DFT results

transition-state theory on RPBE//r2SCAN+rVV10 run on α-cristobalite SiO₂(101) at a single-silanol coverage of 4.9 groups/nm², etch step (*O)3TiF + HF(g) + H2O(g) → (*O)2TiF2···*OH + H2O(g) (HF adding across the Ti-O back bond, with H2O as the proton's relay; Ti in place of the reacting Si atom), 1.63 nm² cell (remark: r2SCAN+rVV10 missed its lab check on barriers; a lower adsorbed state, with the proton already passed, may exist; the products lie above the transition state) finished: log10 of the rate constant of crossing the barrier in s⁻¹ (from the adsorbed state, 25 °C) = 8.2, log10 of the rate constant of crossing the barrier in s⁻¹ (from the adsorbed state, 250 °C) = 10.0, log10 of the rate constant of crossing the barrier in s⁻¹ (from the adsorbed state, 600 °C) = 11.0
transition-state theory on HSE06-D3(BJ)//r2SCAN+rVV10 run on clean Si(001)-2x1, reaction AsH3(g) → AsH2* + H* (dissociative adsorption; AsH2 goes to the Si atom and H to the Ge atom) at neighbouring atoms of two dimers in one row (bare Si and bare Ge), 2.36 nm² cell (remark: r2SCAN+rVV10 missed its lab check on barriers; a state with two lone dangling bonds may have a lower, spin-polarized form) finished: log10 of the rate constant of crossing the barrier in s⁻¹ (from the adsorbed state, 400 °C) = 9.4, log10 of the rate constant of crossing the barrier in s⁻¹ (from the adsorbed state, 600 °C) = 10.1, log10 of the rate constant of crossing the barrier in s⁻¹ (from the adsorbed state, 800 °C) = 10.5, log10 of the rate constant of crossing the barrier in s⁻¹ (from the adsorbed state, 1000 °C) = 10.8
transition-state theory on RPBE//r2SCAN+rVV10 run on Si(001)-(2×1):H surface, apart from the reacting sites, reaction AsH2* + H* → AsH* + H2(g) (elimination from an adsorbed fragment; the group's H leaves with the other site's H, and its As atom bonds to that site) at the two atoms of one dimer (Si-AsH2 and Si-H), 2.36 nm² cell (remark: not checked against measurements; a structure isn't fully relaxed) finished: log10 of the rate constant of crossing the barrier in s⁻¹ (400 °C) = -2.2, log10 of the rate constant of crossing the barrier in s⁻¹ (600 °C) = 1.8, log10 of the rate constant of crossing the barrier in s⁻¹ (800 °C) = 4.2, log10 of the rate constant of crossing the barrier in s⁻¹ (1000 °C) = 5.9
transition-state theory on ωB97M-V//r2SCAN+rVV10 with a CCSD(T) cluster correction run on H-covered (11-20) surface of 4H-SiC, reaction SiH2(g) + H* → SiH3* (insertion in a surface bond) at a surface Si atom, 1.07 nm² cell (remark: not checked against measurements) finished: log10 of the rate constant of crossing the barrier in s⁻¹ (from the adsorbed state, 1100 °C) = 12.2, log10 of the rate constant of crossing the barrier in s⁻¹ (from the adsorbed state, 1350 °C) = 12.3, log10 of the rate constant of crossing the barrier in s⁻¹ (from the adsorbed state, 1600 °C) = 12.4